First-principles data

LDA predicts that Lu:Hf<sub>0.5</sub>Zr<sub>0.5</sub>O<sub>2</sub> in the antipolar Pbca phase, 6.25 cation% Lu, with compensating V_O on 1.56% of O sites (in-plane lattice fixed to the polar phase's (111) plane at -2% biaxial strain, most stable orientation of this phase, one Hf<sub>15</sub>Zr<sub>15</sub>Lu<sub>2</sub>O<sub>63</sub> special quasirandom structure) (remark: not checked against measurements) has a shortest pseudocubic lattice parameter of 4.944 Å, an intermediate edge length of the pseudocubic cell of 5.007 Å and a longest edge of the pseudocubic cell of 5.159 Å.
r2SCAN gives strontium and molybdenum co-doped o-HfO<sub>2</sub> (Pbcn), dopant contents 3.12% Sr and 3.12% Mo of cation sites (fully relaxed Hf<sub>30</sub>SrMoO<sub>64</sub> supercell, one special quasi-random structure) (remark: not checked against measurements) a shortest pseudocubic lattice parameter of 4.923 Å, an intermediate edge length of the pseudocubic cell of 5.225 Å and a longest edge of the pseudocubic cell of 5.738 Å.
r2SCAN predicts that Sr:Hf<sub>0.5</sub>Zr<sub>0.5</sub>O<sub>2</sub> in the antipolar Pbca phase, 6.25 cation% Sr, with compensating V_O on 3.12% of O sites (in-plane lattice fixed to the polar phase's (111) plane at -2% biaxial strain, most stable orientation of this phase, one Hf<sub>15</sub>Zr<sub>15</sub>Sr<sub>2</sub>O<sub>62</sub> special quasirandom structure) (remark: not checked against measurements) has a shortest pseudocubic lattice parameter of 5.009 Å, an intermediate edge length of the pseudocubic cell of 5.107 Å and a longest edge of the pseudocubic cell of 5.248 Å.
LDA gives (Sr, Ta)-codoped t-Hf<sub>0.5</sub>Zr<sub>0.5</sub>O<sub>2</sub> (P42/nmc) with dopants on 6.25% and 12.5% of cation sites, respectively (fully relaxed Hf<sub>13</sub>Zr<sub>13</sub>Ta<sub>4</sub>Sr<sub>2</sub>O<sub>64</sub> supercell, one special quasi-random structure) (remark: not checked against measurements; the tetragonal cell is distorted, and is tetragonal only on average) a shortest pseudocubic lattice parameter of 5.059 Å, an intermediate edge length of the pseudocubic cell of 5.074 Å and a longest edge of the pseudocubic cell of 5.096 Å.
r²SCAN+rVV10 gives Zn:Hf<sub>0.5</sub>Zr<sub>0.5</sub>O<sub>2</sub> in the antipolar Pbca phase, 3.12 cation% Zn, with compensating V_O on 1.56% of O sites (in-plane lattice fixed to the polar phase's (111) plane at -2% biaxial strain, most stable orientation of this phase, one Zr<sub>16</sub>Hf<sub>15</sub>ZnO<sub>63</sub> special quasirandom structure) (remark: not checked against measurements) a shortest pseudocubic lattice parameter of 4.985 Å, an intermediate edge length of the pseudocubic cell of 5.045 Å and a longest edge of the pseudocubic cell of 5.201 Å.
LDA predicts that P42/nmc Hf<sub>0.5</sub>Zr<sub>0.5</sub>O<sub>2</sub> containing 6.25 cation% La, compensating O vacancies on 1.56% and further uncompensated O vacancies on 1.56% of the O sites (fully relaxed Hf<sub>15</sub>Zr<sub>15</sub>La<sub>2</sub>O<sub>62</sub> supercell, one special quasi-random structure) (remark: not checked against measurements; the tetragonal cell is distorted, and is tetragonal only on average) has a shortest pseudocubic lattice parameter of 5.056 Å.
PBEsol gives Gd:ZrO<sub>2</sub> in the antipolar Pbca phase, 12.5 cation% Gd, with compensating V_O on 3.12% of O sites (in-plane lattice fixed to the polar phase's (111) plane at +2% biaxial strain, most stable orientation of this phase, one Zr<sub>28</sub>Gd<sub>4</sub>O<sub>62</sub> special quasirandom structure) (remark: not checked against measurements) a shortest pseudocubic lattice parameter of 5.128 Å, an intermediate edge length of the pseudocubic cell of 5.183 Å and a longest edge of the pseudocubic cell of 5.289 Å.
LDA gives Sr:HfO<sub>2</sub> in the antipolar Pbca phase, 6.25 cation% Sr, with compensating V_O on 3.12% of O sites (in-plane lattice fixed to the polar phase's (001) plane at 0% biaxial strain, most stable orientation of this phase, one Hf<sub>30</sub>Sr<sub>2</sub>O<sub>62</sub> special quasirandom structure) (remark: not checked against measurements) a shortest pseudocubic lattice parameter of 4.981 Å, an intermediate edge length of the pseudocubic cell of 5.067 Å and a longest edge of the pseudocubic cell of 5.206 Å.
r2SCAN gives Ti-substituted Pbca HfO<sub>2</sub> (antipolar orthorhombic), Ti/(all cations) = 6.25% (in-plane lattice fixed to the polar phase's (001) plane at +2% biaxial strain, most stable orientation of this phase, one Hf<sub>30</sub>Ti<sub>2</sub>O<sub>64</sub> special quasirandom structure) (remark: not checked against measurements) a shortest pseudocubic lattice parameter of 4.911 Å, an intermediate edge length of the pseudocubic cell of 5.111 Å and a longest edge of the pseudocubic cell of 5.347 Å.
HSE06 gives the P21/c monoclinic phase of HfO<sub>2</sub> with Al dopants on 6.25% of cation sites and W co-dopants on 3.12% (fully relaxed Hf<sub>29</sub>Al<sub>2</sub>WO<sub>64</sub> supercell, one special quasi-random structure) (remark: not checked against measurements) a shortest pseudocubic lattice parameter of 5.100 Å, an intermediate edge length of the pseudocubic cell of 5.124 Å and a longest edge of the pseudocubic cell of 5.311 Å.
r2SCAN predicts that magnesium and molybdenum co-doped o-HfO<sub>2</sub> (Pbcn), dopant contents 3.12% Mg and 3.12% Mo of cation sites (fully relaxed Hf<sub>30</sub>MgMoO<sub>64</sub> supercell, one special quasi-random structure) (remark: not checked against measurements) has a shortest pseudocubic lattice parameter of 4.892 Å, an intermediate edge length of the pseudocubic cell of 5.213 Å and a longest edge of the pseudocubic cell of 5.738 Å.
HSE06 predicts that V,N-codoped monoclinic HfO<sub>2</sub> (P21/c) with V on 12.5% of cation sites and N on 6.25% of anion sites (fully relaxed Hf<sub>28</sub>V<sub>4</sub>O<sub>60</sub>N<sub>4</sub> supercell, one special quasi-random structure) (remark: not checked against measurements) has a shortest pseudocubic lattice parameter of 5.109 Å, an intermediate edge length of the pseudocubic cell of 5.124 Å and a longest edge of the pseudocubic cell of 5.315 Å.
HSE06 predicts that the P21/c monoclinic phase of Hf<sub>0.5</sub>Zr<sub>0.5</sub>O<sub>2</sub> with Sr dopants on 3.12% of cation sites and W co-dopants on 3.12% (fully relaxed Hf<sub>15</sub>Zr<sub>15</sub>SrWO<sub>64</sub> supercell, one special quasi-random structure) (remark: not checked against measurements) has a shortest pseudocubic lattice parameter of 5.154 Å, an intermediate edge length of the pseudocubic cell of 5.194 Å and a longest edge of the pseudocubic cell of 5.324 Å.
r2SCAN gives Al:ZrO<sub>2</sub> in the antipolar Pbca phase, 12.5 cation% Al, with compensating V_O on 3.12% of O sites (in-plane lattice fixed to the polar phase's (001) plane at 0% biaxial strain, most stable orientation of this phase, one Zr<sub>28</sub>Al<sub>4</sub>O<sub>62</sub> special quasirandom structure) (remark: not checked against measurements) a shortest pseudocubic lattice parameter of 5.016 Å, an intermediate edge length of the pseudocubic cell of 5.037 Å and a longest edge of the pseudocubic cell of 5.267 Å.
r²SCAN+rVV10 gives La:HfO<sub>2</sub> in the antipolar Pbca phase, 6.25 cation% La, with compensating V_O on 1.56% of O sites (in-plane lattice fixed to the polar phase's (111) plane at +3% biaxial strain, most stable orientation of this phase, one Hf<sub>30</sub>La<sub>2</sub>O<sub>63</sub> special quasirandom structure) (remark: not checked against measurements) a shortest pseudocubic lattice parameter of 5.115 Å, an intermediate edge length of the pseudocubic cell of 5.132 Å and a longest edge of the pseudocubic cell of 5.306 Å.
LDA predicts that Hf<sub>0.5</sub>Zr<sub>0.5</sub>O<sub>2</sub> with the monoclinic P21/c structure, Na acceptors on 6.25% of the cation sublattice, O-site vacancies (4.69%) providing charge compensation (fully relaxed Hf<sub>15</sub>Zr<sub>15</sub>Na<sub>2</sub>O<sub>61</sub> supercell, one special quasi-random structure) (remark: not checked against measurements) has a shortest pseudocubic lattice parameter of 5.083 Å, an intermediate edge length of the pseudocubic cell of 5.149 Å and a longest edge of the pseudocubic cell of 5.253 Å.
r²SCAN+rVV10 predicts that antipolar orthorhombic (Pbca) Hf0.5Zr0.5O2 with Y on 6.25% of the cation sites and H on 3.12% of the anion sites (stress-free, one quasi-random Hf15Zr15Y2O62H2 cell) (remark: not checked against measurements) has a shortest pseudocubic lattice parameter of 5.025 Å, an intermediate edge length of the pseudocubic cell of 5.085 Å and a longest edge of the pseudocubic cell of 5.249 Å.
r²SCAN+rVV10 gives Sc:HfO<sub>2</sub> in the antipolar Pbca phase, 6.25 cation% Sc, with compensating V_O on 1.56% of O sites (in-plane lattice fixed to the polar phase's (001) plane at -1% biaxial strain, most stable orientation of this phase, one Hf<sub>30</sub>Sc<sub>2</sub>O<sub>63</sub> special quasirandom structure) (remark: not checked against measurements) a shortest pseudocubic lattice parameter of 4.969 Å, an intermediate edge length of the pseudocubic cell of 5.082 Å and a longest edge of the pseudocubic cell of 5.172 Å.
PBEsol gives Lu-doped tetragonal (P42/nmc) HfO<sub>2</sub> with Lu on 6.25% of cation sites and compensating vacancies on 1.56% of O sites (in-plane lattice fixed to the polar phase's (111) plane at -2% biaxial strain, most stable orientation of this phase, one Hf<sub>30</sub>Lu<sub>2</sub>O<sub>63</sub> special quasirandom structure) (remark: not checked against measurements; the tetragonal cell is distorted, and is tetragonal only on average) a shortest pseudocubic lattice parameter of 5.067 Å, an intermediate edge length of the pseudocubic cell of 5.081 Å and a longest edge of the pseudocubic cell of 5.200 Å.
r²SCAN+rVV10 predicts that antipolar orthorhombic (Pbca) HfO2 with Y on 12.5% of the cation sites and W on 6.25% of the cation sites (stress-free, one quasi-random Hf26Y4W2O64 cell) (remark: not checked against measurements) has a shortest pseudocubic lattice parameter of 5.025 Å, an intermediate edge length of the pseudocubic cell of 5.077 Å and a longest edge of the pseudocubic cell of 5.244 Å.
PBEsol gives the P21/c monoclinic phase of HfO<sub>2</sub> with N dopants at 3.12% of anion sites and charge-neutralizing O vacancies at 1.56% of sites (coherent with the polar phase's (001) plane at 0% biaxial strain, in its own energetically preferred orientation, Hf<sub>32</sub>O<sub>61</sub>N<sub>2</sub> simulation cell) (remark: not checked against measurements) a shortest pseudocubic lattice parameter of 5.020 Å, an intermediate edge length of the pseudocubic cell of 5.224 Å and a longest edge of the pseudocubic cell of 5.271 Å.
r2SCAN gives calcium and niobium co-doped o-HfO<sub>2</sub> (Pbcn), dopant contents 6.25% Ca and 12.5% Nb of cation sites (fully relaxed Hf<sub>26</sub>Nb<sub>4</sub>Ca<sub>2</sub>O<sub>64</sub> supercell, one special quasi-random structure) (remark: not checked against measurements) a shortest pseudocubic lattice parameter of 4.912 Å, an intermediate edge length of the pseudocubic cell of 5.221 Å and a longest edge of the pseudocubic cell of 5.727 Å.
PBEsol gives antipolar orthorhombic (Pbca) ZrO2 with In on 6.25% of the cation sites and compensating vacancies on 1.56% of the O sites (clamped to the polar phase's (111) plane at 0% biaxial strain, in its own lowest orientation, one quasi-random Zr30In2O63 cell) (remark: not checked against measurements) a shortest pseudocubic lattice parameter of 5.035 Å, an intermediate edge length of the pseudocubic cell of 5.101 Å and a longest edge of the pseudocubic cell of 5.248 Å.
LDA predicts that the P21/c monoclinic phase of HfO<sub>2</sub> with C dopants at 3.12% of anion sites and charge-neutralizing O vacancies at 3.12% of sites (σ = 0, Hf<sub>32</sub>C<sub>2</sub>O<sub>60</sub> supercell) (remark: not checked against measurements) has a shortest pseudocubic lattice parameter of 5.077 Å, an intermediate edge length of the pseudocubic cell of 5.134 Å and a longest edge of the pseudocubic cell of 5.252 Å.
r²SCAN+rVV10 predicts that La:HfO<sub>2</sub> in the antipolar Pbca phase, 12.5 cation% La, with compensating V_O on 3.12% of O sites (in-plane lattice fixed to the polar phase's (001) plane at -2% biaxial strain, most stable orientation of this phase, one Hf<sub>28</sub>La<sub>4</sub>O<sub>62</sub> special quasirandom structure) (remark: not checked against measurements) has a shortest pseudocubic lattice parameter of 4.992 Å, an intermediate edge length of the pseudocubic cell of 5.163 Å and a longest edge of the pseudocubic cell of 5.297 Å.
PBEsol gives polar orthorhombic (Pca21) HfO2 with Ti on 12.5% of the cation sites (clamped to the polar phase's (111) plane at -2% biaxial strain, in its own lowest orientation, one quasi-random Hf28Ti4O64 cell) (remark: not checked against measurements) a shortest pseudocubic lattice parameter of 4.941 Å, an intermediate edge length of the pseudocubic cell of 4.980 Å and a longest edge of the pseudocubic cell of 5.158 Å.
PBEsol gives monoclinic (P21/c) ZrO2 with Ca on 6.25% of the cation sites and Ta on 12.5% of the cation sites (stress-free, one quasi-random Zr26Ta4Ca2O64 cell) (remark: not checked against measurements) a shortest pseudocubic lattice parameter of 5.126 Å, an intermediate edge length of the pseudocubic cell of 5.205 Å and a longest edge of the pseudocubic cell of 5.285 Å.
LDA gives Sn-substituted Pbca Hf<sub>0.5</sub>Zr<sub>0.5</sub>O<sub>2</sub> (antipolar orthorhombic), Sn/(all cations) = 6.25% (in-plane lattice fixed to the polar phase's (001) plane at 0% biaxial strain, most stable orientation of this phase, one Hf<sub>15</sub>Zr<sub>15</sub>Sn<sub>2</sub>O<sub>64</sub> special quasirandom structure) (remark: not checked against measurements) a shortest pseudocubic lattice parameter of 4.972 Å, an intermediate edge length of the pseudocubic cell of 4.996 Å and a longest edge of the pseudocubic cell of 5.201 Å.
r²SCAN+rVV10 predicts that antipolar orthorhombic (Pbca) Hf0.5Zr0.5O2 with La on 12.5% of the cation sites and compensating vacancies on 3.12% of the O sites (clamped to the polar phase's (001) plane at +2% biaxial strain, in its own lowest orientation, one quasi-random Hf14Zr14La4O62 cell) (remark: not checked against measurements) has a shortest pseudocubic lattice parameter of 5.014 Å, an intermediate edge length of the pseudocubic cell of 5.214 Å and a longest edge of the pseudocubic cell of 5.393 Å.
LDA gives Ti-substituted Pbca Hf<sub>0.5</sub>Zr<sub>0.5</sub>O<sub>2</sub> (antipolar orthorhombic), Ti/(all cations) = 12.5% (in-plane lattice fixed to the polar phase's (111) plane at +2% biaxial strain, most stable orientation of this phase, one Hf<sub>14</sub>Zr<sub>14</sub>Ti<sub>4</sub>O<sub>64</sub> special quasirandom structure) (remark: not checked against measurements) a shortest pseudocubic lattice parameter of 4.974 Å, an intermediate edge length of the pseudocubic cell of 5.020 Å and a longest edge of the pseudocubic cell of 5.207 Å.
PBEsol gives antipolar orthorhombic (Pbca) HfO2 with Mg on 6.25% of the cation sites and compensating vacancies on 3.12% of the O sites (clamped to the polar phase's (001) plane at -2% biaxial strain, in its own lowest orientation, one quasi-random Hf30Mg2O62 cell) (remark: not checked against measurements) a shortest pseudocubic lattice parameter of 4.923 Å, an intermediate edge length of the pseudocubic cell of 5.099 Å and a longest edge of the pseudocubic cell of 5.210 Å.
r2SCAN gives ZrO<sub>2</sub> with the monoclinic P21/c structure, Nd acceptors on 6.25% of the cation sublattice, O-site vacancies (1.56%) providing charge compensation (in-plane lattice fixed to the polar phase's (001) plane at -2% biaxial strain, most stable orientation of this phase, one Zr<sub>30</sub>Nd<sub>2</sub>O<sub>63</sub> special quasirandom structure) (remark: not checked against measurements) a shortest pseudocubic lattice parameter of 4.994 Å, an intermediate edge length of the pseudocubic cell of 5.205 Å and a longest edge of the pseudocubic cell of 5.410 Å.